GGA-PBEsol predicts that Fe$_4$Ni$_2$GaPb intermetallic (space group P$\bar{4}$m2, No. 115) has a magnetic moment of 1.19 μ_B/atom. r²SCAN predicts that Sn2MnTe4 (space group C2/m) (spins up-up-down) has a magnetic moment of 0.19 μ_B/atom. r²SCAN gives MnAu$_5$ intermetallic (space group Cmmm, No. 65) a magnetic moment of 0.75 μ_B/atom. vdW-DF2 predicts that CrIn2Se2S2 (space group Imma) (spins alternating (110) planes) has a magnetic moment of 0.00 μ_B/atom.